DFT results

Compound, Symmetry, Method, Result
tetragonal K₅Ba₃Bi₄Hf₄O₂₄, "P-42m, #111", r²SCAN, energy above the lowest-energy combination of other phases 15 meV atom⁻¹
orthorhombic cesium nitrate, "Pnma, #62", r2SCAN+rVV10, energy above the lowest-energy combination of other phases -149 meV atom⁻¹
Mn6In2C3, P42/m, r²SCAN, energy above the lowest-energy combination of other phases 93 meV atom⁻¹; Fermi-level density of states 0.31 per eV per atom
hexagonal potassium lanthanum fluoride, "P-6, #174", r²SCAN, energy above the lowest-energy combination of other phases 5 meV atom⁻¹
orthorhombic Cu₂SiS₃, "Imm2, #44", r²SCAN, energy above the lowest-energy combination of other phases 17 meV atom⁻¹
trigonal TiTa₆V₁₂WS₃₈, "P3, #143", r²SCAN, energy above the lowest-energy combination of other phases 35 meV atom⁻¹; Fermi-level density of states 0.00 per eV per atom
Zr4Mn3Fe3Co2, P-6m2, r²SCAN, energy above the lowest-energy combination of other phases 23 meV atom⁻¹; Fermi-level density of states 0.47 per eV per atom
monoclinic ScCo₇Ga₁₆, "C2/m, #12", r²SCAN, energy above the lowest-energy combination of other phases 97 meV atom⁻¹; Fermi-level density of states 0.31 per eV per atom